- BeZn$_3$TeS$_3$ (R3m, rhombohedral), Cm chemical order, 50% hetero-pairs: GGA-PBEsol median energy of the optical transitions 5.687 eV, energy relative to the R3m order -0.001 meV/atom
- tetragonal InTe (I4/mcm), +0.8% uniaxial strain along [001]: BEEF-vdW median energy of the optical transitions 2.743 eV, energy relative to the unstrained cell 0.292 meV/atom, uniaxial stress, positive in tension 0.335 GPa
- BiInRb2Br6 (Fm-3m), at the lattice parameters of Rb2InBiI6: r²SCAN median energy of the optical transitions 4.557 eV
- CsIF$_6$ (R$\bar{3}$m, rhombohedral): GGA-PBEsol (remark: doubtful: two programs disagree under PBEsol) median energy of the optical transitions 7.631 eV
- LaAlSe$_2$ (Cm, monoclinic), under 6 GPa: G0W0+BSE median energy of the optical transitions 3.209 eV
- BaZrF$_6$ (Fm$\bar{3}$m, cubic), -0.75% (110) biaxial strain: GGA-PBEsol median energy of the optical transitions 11.59 eV, energy relative to the unstrained cell 0.848 meV/atom, mean in-plane stress, positive in tension -0.518 GPa
- CdI2-type SiS$_2$: HSE06+BSE median energy of the optical transitions 6.391 eV
- SiO2 (P6322): HSE06+BSE median energy of the optical transitions 11.24 eV
- Ge$_3$Cl$_2$Br$_4$ (P$\bar{3}$m1, trigonal): rev-vdW-DF2 median energy of the optical transitions 4.915 eV
- GeF$_4$ (I$\bar{4}$3m, cubic): rev-vdW-DF2 median energy of the optical transitions 12.48 eV
- MgTe (P4$_2$/mnm, tetragonal): GGA-PBEsol median energy of the optical transitions 4.909 eV
- Bi$_2$O$_2$S (Pnnm, orthorhombic): HSE median energy of the optical transitions 4.928 eV